First-principles data

crystal & space group & system & functional & remark & highest zone-center phonon [cm-1] & experiment \\
\hline
PdNb2S4Se2 & C2/m & +0.5% [010] uniaxial strain & r2SCAN+D3(BJ) & without LO-TO splitting & 380 & - \\
YLu3Sb2S2 & Cm & - & r²SCAN & without LO-TO splitting & 260 & - \\
ordered Zn0.25Cd0.75Te & P3m1 & - & r2SCAN+D3(BJ)-ATM & without LO-TO splitting & 183 & - \\
Ag5Pb & R32 & - & EAM (force field) & without LO-TO splitting & 143 & - \\
In7AlN8 & P3m1 & - & PBEsol & without LO-TO splitting & 727 & - \\
PbAg2Se2 & P-3m1 & - & PET-MAD-S 1.6 (machine-learned potential) & without LO-TO splitting & 154 & - \\
MnOsAl & P4/nmm & - & PBEsol & without LO-TO splitting & 384 & - \\
Cd4Zn4S7Se & P3m1 & - & Stillinger-Weber (force field) & without LO-TO splitting & 448 & - \\
Cu2MnTiS2Se2 & Fmm2 & - & r²SCAN & not the ground state; without LO-TO splitting & 397 & - \\
Tl2GeSeTe & P21/m & - & r²SCAN & without LO-TO splitting & 229 & - \\
TiGaSi & Cmcm & +1.6% [010] uniaxial strain & CHGNet 0.3.0 (machine-learned potential) & without LO-TO splitting & 365 & - \\
RbCdInF6 & P312 & - & r2SCAN+D3(BJ)-ATM & without LO-TO splitting & 475 & - \\
Cr2CP2 & C2/m & on the lattice of V2CP2 & HSE06+D3(BJ) & without LO-TO splitting & 679 & - \\
LaSc2In3 & P4/mmm & at the lattice parameters of LaY2In3 & PBEsol & without LO-TO splitting & 164 & - \\
S & C2/m & - & rVV10 & without LO-TO splitting & 696 & S (orthorhombic (rhombic), Fddd): highest zone-centre phonon 477 cm⁻¹ (100 K, Raman-active Ag internal mode, Raman scattering) \\
YNiB2 & Amm2 & - & HSEsol & without LO-TO splitting & 1042 & - \\
ScInW2O8 & P-3m1 & at a pressure of 6 GPa & PBEsol & without LO-TO splitting & 1035 & - \\
CdBe5S4Te2 & P3m1 & - & PBEsol & without LO-TO splitting & 630 & - \\
HgZn7S4Se4 & P3m1 & - & r²SCAN & without LO-TO splitting & 334 & - \\
Mg6HgO7 & I4/mmm & - & PBEsol & without LO-TO splitting & 668 & - \\
ordered Ga0.8Al0.2As & I-4m2 & - & HSE06 & without LO-TO splitting & 388 & - \\
Hg4Mg3Se2Te5 & R3m & - & r²SCAN & without LO-TO splitting & 292 & - \\
Pt3Cd & Pm-3m & - & PBEsol & doubtful: differences from other cells or methods may come from unequal k-meshes, smearings or other settings; without LO-TO splitting & 195 & - \\
ZrSe2Br2 & C2/m & biaxially strained by -1.2% in the (001) plane & r2SCAN+D3(BJ) & without LO-TO splitting & 324 & - \\